First-principles data

Compound, Symmetry, Case, Functional, Remark, Seebeck coefficient at 600 K (doping 1e+18 per cm³) [μV/K], Seebeck coefficient at 600 K (doping 1e+19 per cm³) [μV/K], Seebeck coefficient at 600 K (doping 1e+20 per cm³) [μV/K], Seebeck coefficient at 600 K (doping 1e+21 per cm³) [μV/K]
tetragonal Hf₂ZrNi₄Bi₄, I4̄2m, conduction electrons, r²SCAN with spin–orbit coupling, "The undoped crystal's own electrons and holes change the coefficient by 10 μV/K or more up to 10¹⁸ per cm³ at 600 K and up to 10¹⁹ at 900 K, and the second set's often at heavier doping and lower temperature too. Those values hang on the gap, and on giving electrons and holes the same relaxation time. HSE06 gives these bands a gap of 0.63 eV", -467, -455, -267, -112
CaSb2F12, P-1, electrons, r²SCAN with spin–orbit coupling, -, -567, -370, -183, -47